Within HSE06 ΔSCF on r2SCAN geometries, a Zn atom (neighbours O at 1.96, 2.02 and 2.03 Å; H at 1.61 Å; nearest metal Zn at 2.65 Å; 1.61 Å from the defect) at an O vacancy holding one H (charge -1; as H on metal; the missing O was bonded to 2 In, 1 Ga and 1 Zn; nearest metals In at 1.3 Å, In at 2.1 Å, Ga at 2.3 Å, Zn at 2.7 Å and Ga at 3.4 Å) in InGaZnO4 quenched into the amorphous state at 3 K ps⁻¹ (remark: not checked against measurements; a learned potential made the glass; metals trap two of the electrons, and in HSE06 such forms are almost never as stable as charge +1; without the cell's charged background, about 0.2 eV higher per unit of positive charge) is found to have a core-level Zn 2p binding-energy shift (relative to its element's mean in the defect-free film) of 0.24 eV.